Simulation summary

We ran r²SCAN on Mg2N4NbSc (space group P2/m) and found that its ΔH_f is -1.44 eV/atom.